Simulation summary

Task: estimate the HSE06 result for TaSr₄SbN₂O₆ (#38).
Answer: calculated band gap 4.03 eV

Task: estimate the BLYP result for 2H-CuAlO2 (P63/mmc).
Answer: calculated widest gap near the Fermi level 2.098 eV and calculated gap between filled and empty levels 2.098 eV

Q: What does r2SCAN give for the (010) surface of PdAg₂O₂ (#71) (d_slab = 4.5 Å)?
A: The surface energy is 0.94 J/m².

Q: What does HSE06 give for N_O in IrCaSr₃O₆ (#167) (substitution level 1/24) (remark: doubtful: the cells may differ in a second way, such as a distortion that only some of them made, so their differences needn't come from the stated change)?
A: The calculated widest gap near the Fermi level is 1.827 eV and the calculated gap between filled and empty levels is 1.381 eV.